{"compound": "VTa2O6", "space_group": "P4_2/mnm, #136", "method": "Meep, on r2SCAN+U with the gap of HSE06", "wire-grid polarisation extinction ratio for 193 nm light [dB]": 38.0, "optical transmission through the wire-grid polarizer (WGP) at 193 nm [%]": 25}
{"compound": "WInGdO6", "space_group": "Pna2_1, #33", "method": "Meep, on r2SCAN with the gap of HSE06", "wire-grid polarisation extinction ratio for 193 nm light [dB]": 33.8, "optical transmission through the wire-grid polarizer (WGP) at 193 nm [%]": 28}
{"compound": "GeSeS", "space_group": "I212121", "method": "Meep, on r2SCAN with the gap of HSE06", "wire-grid polarisation extinction ratio for 193 nm light [dB]": 26.9, "optical transmission through the wire-grid polarizer (WGP) at 193 nm [%]": 29}
{"compound": "Sr2LuTaS6", "space_group": "P21/c", "method": "Meep, on r2SCAN with the gap of HSE06", "wire-grid polarisation extinction ratio for 193 nm light [dB]": 37.1, "optical transmission through the wire-grid polarizer (WGP) at 193 nm [%]": 25}
{"compound": "As2O2S", "space_group": "P2_1/c, #14", "method": "Meep, on r2SCAN+rVV10 with the gap of HSE06", "wire-grid polarisation extinction ratio for 193 nm light [dB]": 35.1, "optical transmission through the wire-grid polarizer (WGP) at 193 nm [%]": 25}
{"compound": "Ca3MgTeSeBr4", "space_group": "R3m", "method": "Meep, on r2SCAN with the gap of HSE06", "wire-grid polarisation extinction ratio for 193 nm light [dB]": 37.3, "optical transmission through the wire-grid polarizer (WGP) at 193 nm [%]": 26}
{"compound": "Cu2TaNbO6", "space_group": "C2/m", "system": "gap: own, wavelength: 193, period: 100, width: 30, height: 150", "method": "Meep, on r2SCAN+U", "wire-grid polarisation extinction ratio for 193 nm light [dB]": 31.8, "optical transmission through the wire-grid polarizer (WGP) at 193 nm [%]": 28}
{"compound": "TiGeVO6", "space_group": "P4_2nm, #102", "system": "gap: HSE06, wavelength: 193, period: 100, width: 27, height: 150", "method": "Meep, on r2SCAN+U with the gap of HSE06", "wire-grid polarisation extinction ratio for 193 nm light [dB]": 39.7, "optical transmission through the wire-grid polarizer (WGP) at 193 nm [%]": 35}
{"compound": "tetragonal zircon VBiO4", "system": "gap: HSE06, wavelength: 193, period: 100, width: 30, height: 150", "method": "Meep, on r2SCAN with the gap of HSE06", "wire-grid polarisation extinction ratio for 193 nm light [dB]": 40.0, "optical transmission through the wire-grid polarizer (WGP) at 193 nm [%]": 19}
{"compound": "InBiS2", "space_group": "P6_3/mmc, #194", "method": "Meep, on r2SCAN+rVV10", "wire-grid polarisation extinction ratio for 193 nm light [dB]": 24.4, "optical transmission through the wire-grid polarizer (WGP) at 193 nm [%]": 28}
{"compound": "Pd3LaO4", "space_group": "Pm-3n, #223", "method": "Meep, on r2SCAN", "wire-grid polarisation extinction ratio for 193 nm light [dB]": 26.7, "optical transmission through the wire-grid polarizer (WGP) at 193 nm [%]": 28}
{"compound": "HfSnO3", "space_group": "R-3", "method": "Meep, on r2SCAN with the gap of HSE06", "wire-grid polarisation extinction ratio for 193 nm light [dB]": 30.3, "optical transmission through the wire-grid polarizer (WGP) at 193 nm [%]": 31}